First-principles data

1. ScNbO$_4$ (C2/m, No. 12): r2SCAN E$_{form}$ -3.35 eV per atom
2. Ti5Rh4Pt (P4/mmm): r²SCAN+D3(BJ) (remark: doubtful: it includes the strain energy of another functional's geometry) E$_{form}$ -0.83 eV per atom
3. WReS$_2$Se$_2$ (Cm, No. 8), free-standing 2D crystal, 1-layer-thick film: MS-B86bl (remark: doubtful: it includes the strain energy of another functional's geometry) E$_{form}$ -0.34 eV per atom
4. Ti$_3$Co$_3$Pt$_2$Al$_2$ (C2/m, No. 12): PET-OMat-S (machine-learned potential) E$_{form}$ -0.66 eV per atom
5. Cs$_2$MnBr$_6$ (Fm$\bar{3}$m, No. 225): r²SCAN+rVV10 (remark: doubtful: it includes the strain energy of another functional's geometry) E$_{form}$ -1.64 eV per atom
6. PdRhSe3 (R-3): PBEsol E$_{form}$ -0.35 eV per atom
7. HfAuIn (Cmcm, No. 63): PET-OMAD-S (machine-learned potential) E$_{form}$ -0.35 eV per atom
8. Sc$_2$In$_4$TeS$_7$ (Pm, No. 6): r²SCAN+D3(BJ) E$_{form}$ -1.14 eV per atom